1. aminated monoclinic HfO2(001), with 3.8 bridging NH2 and 3.8 bridging OH per nm², then modified (added HF: 5.7 per nm²), recoil ejection of F from the surface, outward normal impulse on the fluorine atom, bound to 1 surface hafnium atom and recessed 2.32 Å from the highest atom, recoil energy 8.616 eV, one trajectory in a 1.06 nm² cell at 0 K: r2SCAN molecular dynamics (remark: the fragment may still share charge with the slab where its flight was stopped) upward displacement of the F atom at 47.23 fs 3.58 angstrom, upward displacement of the F atom at 54.31 fs 4.02 angstrom, upward displacement of the F atom at 63.16 fs 4.56 angstrom, upward displacement of the F atom at 70.66 fs 5.00 angstrom, upward displacement of the F atom at 79.66 fs 5.51 angstrom